| Formula | Symmetry | Case | Method | Remark | Vertical emission energy if radiative (electron capture at charge +2) [eV] | Vertical photoionization energy (electron release from charge +1) [eV] | Vertical emission energy if radiative (hole capture at charge +1) [eV] | Vertical photoionization energy (hole release from charge +2) [eV] |
|---|---|---|---|---|---|---|---|---|
| InGaZnO4 (indium gallium zinc oxide) | P2/m, No. 10 | O-site vacancy neighboring N at the O position, cation-ordered, O sites with 2 Ga + 2 Zn (mean 2.03 Å) and 3 In + 1 Zn (mean 2.12 Å) neighbours, moment 1 μB in charge state +2 and 0 μB in charge state +1, metastable configuration at charge +1 | DD-r2SCAN | the pair isn't bound at some charges; such values missed their lab check | 0.76 | 3.06 | 1.03 | 3.32 |